| crystal | symmetry | case | method | remark | result |
|---|---|---|---|---|---|
| CrRu₈ | #139 | - | DFT-r2SCAN | - | DOS within ~0.4 eV of E_F 1.111 states/eV per atom |
| In₂Al₃P₃Sb₂ | #160 | (112̄0) face, 4.2 Å film | DFT-HSE06 | - | EA 3.49 eV |
| Sc₃PdCu₈ | #156 | neutral Pd_{Cu} defect (site 3 of 4), 36-atom cell | optPBE-vdW | - | DOS within ~0.4 eV of E_F 0.623 states/eV per atom |
| NbMnAs | #189 | (101̄0) face, 16.7 Å film | DFT-PBEsol | not the ground state; doubtful | net spin moment 0.43 μB/atom |
| Mg₂LaAs₂ | #164 | - | DFT-r2SCAN | - | lattice parameter a 4.374 Å; unit cell dimension c 7.277 Å |
| MgCdZnSe₃ | #8 | neutral V_{Se} defect (next to 1 Cd, 1 Mg and 2 Zn), 36-atom cell | evGW@r²SCAN | - | computed largest energy gap near the Fermi level 3.051 eV; computed energy gap between occupied and unoccupied states 3.051 eV |
| Fr2RbSb | P63/mmc | - | mBEEF | doubtful: it includes the strain energy of another functional's geometry | E_form -0.40 eV per atom |
| Y₄Ru₃Ni | #139 | (100) face, 7.1 Å film | HISS | - | E_vac − E_F 3.77 eV |
| CdCoOS | - | (100) slab, about 11 Å thick (on the ordered crystal's own axes), with Ca for the outermost Cd | DFT-PBEsol | doubtful: the cells may differ in a second way, such as a distortion that only some of them made, so their differences needn't come from the stated change | E_vac − E_F 4.33 eV |
| Ga4Se3S | Pmc21 | - | r²SCAN+D4 | - | volume 24.0 Å³/atom |
| RhCu4Al5 | P4/m | - | DFT-PBEsol | - | DOS within ~0.2 eV of E_F 0.241 states/eV per atom |
| Be₃CdZn₂Te₆ | #156 | Br_{Te} defect (site 2 of 6), 1 in 24 | DFT-r2SCAN | - | lattice parameter a 4.185 Å; unit cell dimension c 21.02 Å; mean dopant–neighbour distance over the 4 closest atoms 2.644 Å; volume change per atom -0.092 % |
| ZrNbAlC | #164 | Ge_{Al} defect, 1 in 8 | rev-vdW-DF2 | - | DOS within ~0.4 eV of E_F 0.379 states/eV per atom |
| Y₆AuSe₅ | #12 | P_{Se} defect (site 3 of 3), 20% P | DFT-r2SCAN | - | lattice parameter a 7.101 Å; lattice parameter b 12.28 Å; unit cell dimension c 7.057 Å; mean dopant–neighbour distance over the 6 closest atoms 2.815 Å; volume change per atom -1.585 % |
| SnGe₇Te₈ | #6 | - | DFT-r2SCAN | - | lattice parameter a 6.159 Å; lattice parameter b 8.447 Å; unit cell dimension c 8.899 Å |
| MgYPd₂ | #123 | (110) face, 9.5 Å film | DFT-PBEsol | - | E_vac − E_F 3.64 eV |
| Mn4FeNi5 | C2/m | (110) surface, 7.7 Å film | DFT (LDA) | - | computed VBM–CBM gap 0.00 eV |
| HfSeTe | #119 | - | DFT-HSE06 | - | computed largest energy gap near the Fermi level 0.293 eV; computed energy gap between occupied and unoccupied states 0.293 eV |
| Ag₃Sn | #194 | (0001) face, 9.5 Å film | DFT-r2SCAN | - | DOS within ~0.2 eV of E_F 0.273 states/eV per atom |
| Sr2Au3Bi | Fmmm | neutral Sr vacancy (13-fold site), 36-atom cell, from the pure elements | optB88-vdW | doubtful: it includes the strain energy of another functional's geometry | formation energy 3.47 eV |
| HfZr2MoC4 | C2/m | (010) surface, 4.8 Å film | DFT-r2SCAN | doubtful: it includes the strain energy of another functional's geometry | γ_surf 3.27 J m-2 |
| Co₄Pd | #166 | (101̄1) face, 4.4 Å film | optB88-vdW | - | E_vac − E_F 4.55 eV |
| Ca₅Pd₄Au | #123 | (101) face, 13.7 Å film | DFT-HSE06 | - | computed VBM–CBM gap 0.00 eV |
| Pt₅Cu₇ | #12 | (010) face, 8.1 Å film | DFT-HSE06 | - | E_vac − E_F 4.69 eV |